{"compound": "Co2Ni8Ge", "space_group": "C2/m", "method": "DFT-r2SCAN", "ΔHf [eV atom⁻¹]": -0.06}
{"compound": "tetragonal NiLaBC", "space_group": "P4/nmm, No. 129", "method": "DFT-r2SCAN", "avg. Bader vol. (La) [Å^3]": 19.3, "avg. Bader vol. (Ni) [Å^3]": 12.5, "avg. Bader vol. (B) [Å^3]": 7.0, "avg. Bader vol. (C) [Å^3]": 16.8}
{"compound": "tetragonal USbSe", "space_group": "P4/nmm, No. 129", "method": "DFT-HSE06", "calculated electronic band gap [eV]": 0.00}
{"compound": "RbSb2Br7", "space_group": "P-1", "method": "r²SCAN+rVV10", "convex hull distance ΔE_hull [meV per atom]": 0.0, "cohesive energy (E_coh) [eV atom⁻¹]": 2.64, "density [g/cm³]": 4.30, "formation energy E_f calculated with spin–orbit coupling (SOC) [eV atom⁻¹]": -0.948}